trigonal CdMgO<sub>3</sub>Zn in P3m1, #156 by PBE+D3(BJ) (remark: doubtful) → hole effective mass (harmonic mean over directions) 1.087 m0
monoclinic AsB<sub>4</sub>PSb<sub>2</sub> in Pm, #6 by DFT-PBE → volume 15 Å3/atom
rhombohedral CdSeSiTe<sub>2</sub> in R3m, #160 by PBE+rVV10L (remark: doubtful: it includes the strain energy of another functional's geometry) → ΔH<sub>f</sub> -0.1 eV per atom
monoclinic Se<sub>4</sub>SiSn in C2, #5 by DFT (LDA) → ΔH<sub>f</sub> -0.2 eV per atom
hexagonal lanthanum sesquioxide, -2.4% equibiaxial strain in (0001) by MS2 → calculated lowest direct band-gap energy E<sub>dir</sub> 4.156 eV [measured: La2O3 (C-form, Ia-3): optical gap = 5.6 eV (film, onset of strong absorption, UV absorption edge)]
monoclinic Ba<sub>4</sub>InNbO<sub>8</sub> in C2/m, #12 by DFT-PBE (remark: doubtful) → hole effective mass (harmonic mean over directions) 1.864 m0
alpha-alane (aluminum trihydride), -2.4% (0001) biaxial strain, out-of-plane dimension fixed by DFT-r2SCAN (remark: without LO-TO splitting) → highest phonon wavenumber at q = 0 (without LO–TO splitting) 2080 1/cm
Cd3SSeTe in P3m1, using the Hg3SSeTe cell parameters by DFT-PBE → Voigt–Reuss–Hill shear modulus 14.61 GPa, Hill-averaged Young's modulus 38.79 GPa, elastic stiffness constant C<sub>11</sub> 59.87 GPa, elastic stiffness constant C<sub>12</sub> 27.54 GPa, elastic stiffness constant C<sub>13</sub> 23.68 GPa, elastic stiffness constant C<sub>33</sub> 67.16 GPa
tetragonal AuGaRu<sub>2</sub> in P4/mmm, #123 by revPBE → calculated band-gap energy 0.0 eV
cubic MgS<sub>8</sub>Y<sub>4</sub>Zn in F-43m, #216, under an applied pressure of 0.5 GPa by DFT-PBE → volume 24 Å3/atom
trigonal Cd<sub>2</sub>SeTe in P3m1, #156 by DFT-r2SCAN → lowest optical-branch frequency at the BZ center (negative for an imaginary mode) 30.47 1/cm
monoclinic GeN<sub>8</sub>Si<sub>5</sub> in Pm, #6, uniaxially strained by +3% along [100] by GFN1-xTB (tight binding) → volume 12 Å3/atom